Calculated properties

In₂GaNAs₂ (No. 156) / MACE-MPA-0 (machine-learned potential) / formation energy per atom: 0.0 eV/atom
Ga₃Al₄P₇ (No. 160), R3m chemical order, 14% hetero-pairs / PBEsol / formation energy per atom: -0.5 eV/atom
InBi (No. 59) / PBEsol / formation energy per atom: 0.0 eV/atom
Ir4SiGe3 (R3) / PBEsol / formation energy per atom: -0.3 eV/atom
Cs₂AuBiBr₆ (No. 123) / PBEsol / formation energy per atom: -1.1 eV/atom
NiMgN₂Cl₂ (No. 38) / r2SCAN (remark: doubtful: it includes the strain energy of another functional's geometry) / formation energy per atom: -0.1 eV/atom
SiGeN₂O (No. 4) / r2SCAN / formation energy per atom: -1.3 eV/atom
CoPdSi₂Ge₂ (No. 166) / PET-OMat-S (machine-learned potential) / formation energy per atom: -0.3 eV/atom